First-principles data

keithconnite (Pd20Te7), substitutional B impurity at the Te site (B_Te) (12-fold site), substituted fraction x = 1/7 / DFT (r2SCAN) / density of states within about 0.4 eV of the Fermi level 0.458 states/eV per atom
C15 TiCo2, substitutional Sb impurity at the Ti site (Sb_Ti), substituted fraction x = 1/16 / DFT-PBEsol / density of states within about 0.4 eV of the Fermi level 1.401 states/eV per atom / spin polarisation near the Fermi level -5.72 %
ZrTiMoPd (space group F-43m) / hybrid DFT (HSE06) / density of states within about 0.4 eV of the Fermi level 0.418 states/eV per atom
La4As3Se (space group P2/c), neutral As-on-Se antisite defect (As_Se), 32-atom supercell / HISS / density of states within about 0.4 eV of the Fermi level 0.202 states/eV per atom
CoCu3Sn6 (space group P21/c) / optPBE-vdW / density of states within about 0.4 eV of the Fermi level 0.479 states/eV per atom
Ti2C (space group I41/amd), Sn substituting for Ti, 1 in 16 / DFT-PBEsol / density of states within about 0.4 eV of the Fermi level 0.557 states/eV per atom
Au2AgSn (space group P4/mmm), neutral missing Au atom (v_Au), 32-atom supercell / DFT (r2SCAN) / density of states within about 0.4 eV of the Fermi level 0.305 states/eV per atom
Zr3Ir4 (space group R-3), substitutional Pt impurity at the Ir site (Pt_Ir) (14-fold site), substituted fraction x = 1/16 / hybrid DFT (HSE06) / density of states within about 0.4 eV of the Fermi level 0.433 states/eV per atom
Zr2TaGe2 (space group P4/mbm) / r²SCAN+D3(BJ) / density of states within about 0.4 eV of the Fermi level 0.437 states/eV per atom
HfNb2VN4 (space group P3m1) / DFT (LDA) / density of states within about 0.4 eV of the Fermi level 0.330 states/eV per atom
TaW3S7Te (space group P3m1), neutral missing S atom (v_S) (site 7 of 7), 36-atom supercell / HSE12 / density of states within about 0.4 eV of the Fermi level 0.054 states/eV per atom
Pt4Pd3Al (space group I4/mmm), neutral missing Pd atom (v_Pd) (next to 4 Al and 8 Pt), 32-atom supercell / r²SCAN+D3(BJ)+SOC / density of states within about 0.4 eV of the Fermi level 0.922 states/eV per atom
VW2MoSi8 (space group P4/mmm), substitutional Ge impurity at the Si site (Ge_Si) (next to 5 Si, 4 V and 1 W), substituted fraction x = 1/32 / r²SCAN+D3(BJ) / density of states within about 0.4 eV of the Fermi level 0.213 states/eV per atom
Mg5Zn3 (space group C2/m) / DFT-PBEsol (remark: doubtful) / density of states within about 0.4 eV of the Fermi level 0.321 states/eV per atom
SrMgPd2Ga (space group I-4m2), neutral missing Pd atom (v_Pd), 25-atom supercell / OFR2 / density of states within about 0.4 eV of the Fermi level 0.475 states/eV per atom
PtAu8Ag6 (space group R-3) / r²SCAN+SOC / density of states within about 0.4 eV of the Fermi level 0.271 states/eV per atom
NbIr (space group P4/mmm), substitutional vanadium impurity at the Nb site, substituted fraction x = 1/16 / DFT (r2SCAN) / density of states within about 0.4 eV of the Fermi level 0.795 states/eV per atom
SrRhIrGe2 (space group I-4m2), neutral missing Rh atom (v_Rh), 25-atom supercell / rev-vdW-DF2 / density of states within about 0.4 eV of the Fermi level 0.347 states/eV per atom
Mg6CuGa (space group Amm2) / DFT (LDA) / density of states within about 0.4 eV of the Fermi level 0.328 states/eV per atom
YAg7Al5 (space group C2), neutral Al-on-Ag antisite (next to 5 Ag, 5 Al and 2 Y), 26-atom cell / DFT (r2SCAN) / density of states within about 0.4 eV of the Fermi level 0.263 states/eV per atom
Ti6Fe4AlIn (space group I4/mmm) / DFT-PBEsol / density of states within about 0.4 eV of the Fermi level 0.709 states/eV per atom / energy of mixing from Ti3Fe2Al and Ti3Fe2In in the P4/mmm structure 8.205 meV/atom
HfZrAg (space group P4/nmm), substitutional Zn impurity at the Ag site (Zn_Ag), substituted fraction x = 1/8 / DFT (r2SCAN) / density of states within about 0.4 eV of the Fermi level 0.876 states/eV per atom
Y4HfN5 (space group I4/m) / GAM / density of states within about 0.4 eV of the Fermi level 0.145 states/eV per atom
Mo3VS3Te5 (space group P1) / rVV10 (remark: doubtful: it relaxed to a cell whose proportions differ from the given one's by over 8%) / density of states within about 0.4 eV of the Fermi level 0.364 states/eV per atom